First-principles data

In experiments on ZnSe (F-43m), the bulk modulus is 59.5 GPa.
Task: estimate the PBEsol+D3(BJ)+SOC result for cubic ZnSe.
Answer: bulk modulus 70 GPa

Q: What does PET-OMat-S (machine-learned potential) give for ErTiC4 (Pmmm, no. 47)?
A: The formation energy is 0.12 eV per atom.

Task: estimate the HSE06@PBE result for Li2TaNbO6 (C2) (-1.5% biaxial strain in the (001) plane).
Answer: theoretical smallest direct gap 5.794 eV

Task: estimate the PBE result for Sr2HfTiO6 (Amm2, no. 38) (-2% [010] uniaxial strain) (remark: doubtful: the k-points may have missed a band edge, or a crossing of bands).
Answer: electron effective mass 2.14 electron masses